First-principles data

r2SCAN+rVV10 predicts that the reaction Ru(EtCp)2 → C14H17Ru* + H* (by C-H scission; Ru(EtCp)2 = bis(ethylcyclopentadienyl)ruthenium) at a full inhibitor layer of methanethiol (bound by MeSH → CH3S* + ½ H2; 6.3 per nm²) on clean ruthenium (0001) surface (lateral cell area: 1.57 nm²) (remark: a spectator ligand has slipped on or left its metal; the inhibitors move aside, over an unknown barrier) has a reacting C-H distance at the transition state of 1.59 Å, a reacting H-Ru distance at the transition state of 1.69 Å and a reacting C-Ru distance at the transition state of 2.25 Å.
r2SCAN+rVV10 predicts that the reaction Hf(MeCp)2Me(OMe) → C14H19HfO* + H* (by C-H scission; Hf(MeCp)2Me(OMe) = methoxo(methyl)bis(methylcyclopentadienyl)hafnium) at a full inhibitor layer of aniline (bound by aniline → C6H6N* + ½ H2; 2.0 per nm²) on clean tungsten (110) surface (lateral cell area: 1.48 nm²) has a reacting C-H distance at the transition state of 1.60 Å, a reacting H-W distance at the transition state of 1.85 Å and a reacting C-W distance at the transition state of 2.32 Å.
r2SCAN+rVV10 gives the reaction Ru(tmm)(CO)3 → C7H5O3Ru* + H* (by C-H scission; Ru(tmm)(CO)3 = tricarbonyl(trimethylenemethane)ruthenium) at a full inhibitor layer of acetic acid (bound by AcOH → C2H3O* + O* + ½ H2; 3.9 per nm²) on clean molybdenum (110) surface (lateral cell area: 1.54 nm²) (remark: an unconfirmed saddle; the inhibitors move aside, over an unknown barrier) a reacting C-H distance at the transition state of 1.54 Å, a reacting H-Mo distance at the transition state of 1.78 Å and a reacting C-Mo distance at the transition state of 2.22 Å.